Computed values

Q: What does r²SCAN+D3(BJ)-ATM give for Ag2HgSiS3Se in Cm?
A: The energy of formation is -0.43 eV/atom.

Task: estimate the DFT-r2SCAN result for CuHfTi in P4/nmm.
Answer: energy of formation -0.13 eV/atom

Q: What does DFT-HSE06 give for La$_{2}$NPtZn in P4/mmm?
A: The energy of formation is -0.85 eV/atom.

Q: What does DFT-HSE06 give for Mo$_{2}$Se$_{5}$Ta$_{2}$Te$_{3}$ in P3m1 (remark: doubtful: it includes the strain energy of another functional's geometry)?
A: The energy of formation is -0.63 eV/atom.

Q: What does DFT-r2SCAN give for Rb2InScS4 in P2/m?
A: The energy of formation is -1.55 eV/atom.

Q: What does DFT-PBEsol give for TlInS in Cmcm?
A: The energy of formation is -0.32 eV/atom.

Q: What does optPBE-vdW give for AgAuBaSe$_{2}$ in Cmme?
A: The energy of formation is -0.90 eV/atom.

Task: estimate the DFT-r2SCAN result for Al$_{5}$Co$_{4}$Ru in P4/mmm.
Answer: energy of formation -0.57 eV/atom

Task: estimate the RPA@r²SCAN result for RuPdSi2 in P4/mmm.
Answer: energy of formation -0.33 eV/atom

Task: estimate the DFT-HSE06 result for NaAgC2 in P4/mmm.
Answer: energy of formation 0.39 eV/atom

Q: What does r²SCAN+rVV10 give for Al$_{2}$GeTe in I-42d?
A: The energy of formation is -0.25 eV/atom.

Q: What does optB88-vdW give for Hf$_{2}$InW in P4/mmm?
A: The energy of formation is -0.13 eV/atom.

Q: What does DFT-r2SCAN give for Y3Pd2Cu in P4/mmm?
A: The energy of formation is -0.69 eV/atom.

Task: estimate the DFT (LDA) result for Pb3Hg2SeTe4 in R-3m.
Answer: energy of formation -0.26 eV/atom

Task: estimate the DFT-r2SCAN result for AgCuS$_{4}$SiZn in I-4.
Answer: energy of formation -0.63 eV/atom

Task: estimate the DFT (LDA) result for Zr3SiO in Cmcm (remark: doubtful: it includes the strain energy of another functional's geometry).
Answer: energy of formation -1.72 eV/atom

Task: estimate the DFT-r2SCAN result for NaRuO3 in P21/m.
Answer: energy of formation -1.33 eV/atom

Task: estimate the DFT-r2SCAN result for Co$_{4}$Cu$_{2}$Ni$_{5}$Pt in I4/mmm.
Answer: energy of formation -0.03 eV/atom

Task: estimate the DFT-PBEsol result for Ga$_{4}$Pb in I4/m.
Answer: energy of formation 0.04 eV/atom

Q: What does DFT-r2SCAN give for AlGa$_{5}$N$_{4}$Sb$_{2}$ in Pmm2?
A: The energy of formation is -0.23 eV/atom.

Task: estimate the DFT-PBEsol result for Ag$_{4}$NiSn in C2/m.
Answer: energy of formation 0.06 eV/atom

Task: estimate the PET-OMAD-S (machine-learned potential) result for TaMoPt2 in Cmmm.
Answer: energy of formation -0.50 eV/atom

Task: estimate the rSCAN result for CaIrTa in P4/nmm (remark: doubtful: it includes the strain energy of another functional's geometry).
Answer: energy of formation -0.51 eV/atom

Q: What does DFT-PBEsol give for CaPbS$_{2}$ in R-3m?
A: The energy of formation is -1.37 eV/atom.

Q: What does BLYP give for AlN$_{3}$SiSr in P2$_{1}$ (remark: doubtful: it includes the strain energy of another functional's geometry)?
A: The energy of formation is -1.26 eV/atom.

Task: estimate the rev-vdW-DF2 result for Br$_{6}$CaNa$_{2}$Sn in R3 (remark: doubtful: it includes the strain energy of another functional's geometry).
Answer: energy of formation -1.71 eV/atom

Q: What does optB86b-vdW give for Cu<sub>2</sub>Sr<sub>2</sub>GeSi in No. 99?
A: The energy of formation is -0.39 eV/atom.

Task: estimate the DFT-HSE06 result for Sc2ZrTiAg8 in I4/mmm.
Answer: energy of formation -0.17 eV/atom

Q: What does SevenNet-l3i5 (machine-learned potential) give for Cu$_{2}$GeLa$_{2}$Sn in P-6m2?
A: The energy of formation is -0.62 eV/atom.

Q: What does DFT-r2SCAN give for Al$_{4}$NPSb$_{2}$ in P-4m2?
A: The energy of formation is -0.31 eV/atom.

Q: What does r²SCAN+rVV10+SOC give for IrPtCuGa in F-43m?
A: The energy of formation is -0.31 eV/atom.

Task: estimate the DFT-HSE06 result for Nb$_{2}$SbTi in P4$_{2}$/mmc.
Answer: energy of formation -0.41 eV/atom